First-principles data

[r²SCAN] Ba2Sr3Ge3Si4 [P-62m]: interband ε2 (3 eV) = 17, interband ε2 (5 eV) = 7.3
[r²SCAN] Hf4SnC2S [P-6m2]: interband ε2 (3 eV) = 12, interband ε2 (5 eV) = 9.2
[r²SCAN] EuIr2Ge2 [I4/mmm]: interband ε2 (3 eV) = 13, interband ε2 (5 eV) = 8.8
[r²SCAN] ScAuAl2 [P4/mmm]: interband ε2 (3 eV) = 12, interband ε2 (5 eV) = 10
[r²SCAN] CaMg9Pt2 [I41/amd]: interband ε2 (0.5 eV) = 119, interband ε2 (0.75 eV) = 65, interband ε2 (1 eV) = 45, interband ε2 (1.25 eV) = 29, interband ε2 (1.5 eV) = 20, interband ε2 (2 eV) = 12
[r²SCAN] Sc2MgFeC [P4/mmm]: interband ε2 (0.5 eV) = 57, interband ε2 (0.75 eV) = 52, interband ε2 (1 eV) = 25, interband ε2 (1.25 eV) = 15, interband ε2 (1.5 eV) = 16, interband ε2 (2 eV) = 16
[r²SCAN] Y4NiRh3 [Pmmm]: interband ε2 (0.5 eV) = 78, interband ε2 (0.75 eV) = 40, interband ε2 (1 eV) = 27, interband ε2 (1.25 eV) = 20, interband ε2 (1.5 eV) = 15, interband ε2 (2 eV) = 9.0
[r²SCAN] CuPdOSe [P4/nmm]: interband ε2 (3 eV) = 9.3, interband ε2 (5 eV) = 4.2